First-principles data

Crystal, System, Theory, Remark, E_v of the slab's upper half relative to E_vac [eV], E_CBM − E_vac for the slab's top half [eV]
hexagonal La2O3(0001) with 11.6 HF nm⁻² adsorbed on the initially clean surface, 1.20 nm² cell, HSE06//r2SCAN+rVV10, "a rebuilt layer, which a real surface needn't reach", -6.11, -1.06